Simulation summary

crystal & symmetry & case & method & remark & result & experiment \\
\hline
TaRhNi2 & P4/mmm & - & PET-OMat-S (machine-learned potential) & - & volume 13.2 Å³/atom & - \\
SrCa$_{5}$Ga$_{4}$P$_{8}$ & C2, monoclinic & - & MACE-MPA-0+D3(BJ) (machine-learned potential) & - & shear modulus (Hill average) 32.47 GPa; Young's modulus (Hill average) 82.63 GPa; highest zone-centre vibration of the computed cell 364.4 cm⁻¹; energy of mixing from Sr3Ga2P4 and Ca3Ga2P4 in the C2/c structure 16.22 meV/atom; Poisson's ratio (Hill average) 0.272; longitudinal speed of sound in a polycrystal 5.524 km/s & - \\
CaNbPd$_{6}$ & P4/mmm, tetragonal & Mg-for-Ca substitution (Mg$_\text{Ca}$), 1 out of 4 & r²SCAN & - & density of states within about 0.4 eV of the Fermi level 0.401 states/eV per atom & - \\
TaV$_{2}$Ni$_{6}$Zn$_{3}$ & Cmmm, orthorhombic & - & MS-PBEl & - & density of states within about 0.4 eV of the Fermi level 0.633 states/eV per atom & - \\
Ga$_{2}$AlP$_{3}$ & P$\bar{4}$m2, tetragonal & - & r²SCAN & - & lattice constant a 3.863 Å; lattice constant c 16.37 Å & - \\
Ag2GeTe3 & Cmc21 & (010) surface, 11.4 Å film & SCAN+rVV10 & - & calculated band gap 0.55 eV & bulk Ag2GeTe3 (phase not stated): band gap = 0.25 eV (electrical) \\
Sc$_{2}$MoGa$_{5}$ & I4mm, tetragonal & - & r2SCAN+SOC & - & density of states within about 0.2 eV of the Fermi level 0.413 states/eV per atom & - \\
Ga7PAs6 & Cm & neutral Ga vacancy (site 6 of 7), 42-atom cell & BLYP & - & calculated widest gap near the Fermi level 0.464 eV; calculated gap between filled and empty levels 0.000 eV & - \\
anhydrite III (calcium sulfate) & P6$_{4}$22, hexagonal & Mg-for-Ca substitution (Mg$_\text{Ca}$), 1 out of 6 & HSE & - & calculated widest gap near the Fermi level 7.445 eV; calculated gap between filled and empty levels 7.445 eV & - \\
Cs2CrHg2Br4 & I4/mmm & Cd substituting for Hg, 1 in 8 & GGA-PBEsol & - & calculated gap between filled and empty levels 0.199 eV; calculated widest gap near the Fermi level 0.394 eV & - \\
Ca2PtO4 & Pbam & (100) surface, 11.4 Å film & SCAN+rVV10 & - & electron affinity 3.77 eV & - \\
Zr$_{5}$AgSn$_{3}$ & P6$_{3}$/mcm, hexagonal & Ga-for-Sn substitution (Ga$_\text{Sn}$), doped with 8.33% gallium & r²SCAN & - & density of states within about 0.4 eV of the Fermi level 0.659 states/eV per atom & - \\
TaPtCu$_{4}$ & F$\bar{4}$3m, cubic & Ni-for-Cu substitution (Ni$_\text{Cu}$), 1 out of 16 & r²SCAN & - & density of states within about 0.4 eV of the Fermi level 0.450 states/eV per atom & - \\
IrBiSb & P2$_{1}$/c, monoclinic & - & HISS+SOC & - & calculated smallest direct gap 0.793 eV & - \\
CsRbH$_{2}$Br$_{3}$Cl & C2, monoclinic & - & rSCAN & doubtful: it includes the strain energy of another functional's geometry & energy of formation -1.31 eV/atom & - \\
(110)-oriented HfZrAg surface & P4/mmm, tetragonal & 4.5 Å thick film & HSE & - & calculated band gap 0.00 eV & - \\